RuO₂ (space group P4₂/mnm, no. 136), rutile structure, uniaxial tensile stress along [001]
functional: r2SCAN
true tensile stress σ at ε = 1%: 4.45 GPa
true tensile stress σ at ε = 2.5%: 11.1 GPa
true tensile stress σ at ε = 5%: 21.9 GPa
true tensile stress σ at ε = 7.5%: 31.8 GPa
true tensile stress σ at ε = 10%: 40.4 GPa
true tensile stress σ at ε = 12.5%: 47.3 GPa

Co (space group P6₃/mmc, no. 194), uniaxial strain ε_zz, z ⊥ (112̄0), ε_xx = ε_yy = ε_xy = 0
functional: PBEsol
remark: past the first instability in PBEsol
true tensile stress σ at ε = 12%: 26.2 GPa
true tensile stress σ at ε = 15%: 28.0 GPa
true tensile stress σ at ε = 18%: 29.3 GPa
true tensile stress σ at ε = 21%: 30.4 GPa
true tensile stress σ at ε = 24%: 31.3 GPa
true tensile stress σ at ε = 27%: 32.0 GPa

PtAl₂ (space group Fm3̄m, no. 225), fluorite structure, uniaxial tension along [221], all other stress components relaxed
functional: r2SCAN
remark: past the first instability in r2SCAN
true tensile stress σ at ε = 12.5%: 13.3 GPa
true tensile stress σ at ε = 15%: 15.1 GPa
true tensile stress σ at ε = 17.5%: 16.2 GPa
true tensile stress σ at ε = 18.8%: 16.5 GPa
true tensile stress σ at ε = 20%: 16.7 GPa
true tensile stress σ at ε = 22.5%: 18.0 GPa

Mo (space group Im3̄m, no. 229), periodically ordered alloy containing 1 Zn_Mo per 16 Mo lattice sites, Mo₁₅Zn cell in Pm-3m, no net charge, uniaxial-stress tension in [100], other stress components zero
functional: RPBE
true tensile stress σ at ε = 1%: 2.95 GPa
true tensile stress σ at ε = 2.5%: 7.05 GPa
true tensile stress σ at ε = 5%: 13.0 GPa
true tensile stress σ at ε = 7.5%: 17.7 GPa
true tensile stress σ at ε = 10%: 20.9 GPa
true tensile stress σ at ε = 11.2%: 21.8 GPa